DFT results

Formula & Space group & Case & Theory & Remark & Result \\
\hline
cubic Y$_2$O$_3$ & Ia$\bar{3}$ & ($\mathrm{N_{O}}$ + $\mathrm{V_{Y}}$) complex, -1 charge state, spin-1/2, at the Y site with 6 O neighbors at an average distance of 2.28 Å, near-C1 symmetry & r2SCAN on HSE06 geometries & this charge is never the stable one & total spin-up minus spin-down population of the N atoms 0.72 electrons; total spin-up minus spin-down population of the O atoms 0.26 electrons; total spin-up minus spin-down population of the Y atoms 0.02 electrons \\
zircon (ZrSiO$_4$) & - & ($\mathrm{N_{O}}$ + $\mathrm{V_{O}}$) complex, q = +2, S = 1/2, approximate Cs symmetry & DD-PBE0 on HSE06 geometries & - & total spin-up minus spin-down population of the N atoms 0.88 electrons; total spin-up minus spin-down population of the O atoms 0.13 electrons; total spin-up minus spin-down population of the Si atoms 0.01 electrons; total spin-up minus spin-down population of the Zr atoms -0.02 electrons \\
sinoite (Si$_2$N$_2$O) & - & ($\mathrm{P_{Si}}$ + $\mathrm{P_{Si}}$) complex, q = -1, S = 1/2, approximately C1 symmetry & HSE06 & this charge is never the stable one & total spin-up minus spin-down population of the N atoms 0.12 electrons; total spin-up minus spin-down population of the O atoms 0.14 electrons; total spin-up minus spin-down population of the P atoms 0.68 electrons; total spin-up minus spin-down population of the Si atoms 0.05 electrons \\
cassiterite (SnO$_2$) & - & ($\mathrm{N_{O}}$ + $\mathrm{Zn_{Sn}}$) complex, q = +2, S = 1/2, approximately C1 symmetry & r2SCAN on HSE06 geometries & - & total spin-up minus spin-down population of the N atoms 0.60 electrons; total spin-up minus spin-down population of the O atoms 0.34 electrons; total spin-up minus spin-down population of the Sn atoms 0.03 electrons; total spin-up minus spin-down population of the Zn atoms 0.04 electrons \\
monoclinic ZrO$_2$ & - & ($\mathrm{N_{O}}$ + $\mathrm{Y_{Zr}}$) complex, -1 charge state, spin-1/2, at the O site with 4 Zr neighbors at an average distance of 2.21 Å, near-C1 symmetry & r2SCAN on HSE06 geometries & this charge is never the stable one & total spin-up minus spin-down population of the N atoms 0.80 electrons; total spin-up minus spin-down population of the O atoms 0.19 electrons; total spin-up minus spin-down population of the Y atoms 0.03 electrons; total spin-up minus spin-down population of the Zr atoms -0.02 electrons \\
β-Si3N4 & P63/m & Si on N's site next to Ti on Si's site, charge +2, spin 3/2, on the N site with 3 Si at a mean 1.74 Å, about Cs symmetry & DD-PBE0 on HSE06 geometries & the ground state is unsure & total spin-up minus spin-down population of the N atoms 0.35 electrons; total spin-up minus spin-down population of the Si atoms 0.49 electrons; total spin-up minus spin-down population of the Ti atoms 2.16 electrons \\